DFT results

Crystal, Case, Theory, Remark, ¹⁷O quadrupole coupling C_Q (eQV_zz/h) [MHz]
amorphous InGaZnO4, "O atom (bonded to 3 In and 1 Ga at 2.01 to 2.44 Å), defect-free, quenched sample 5", r2SCAN with semicore states, such values missed their lab check; a learned potential made the glass, 1.84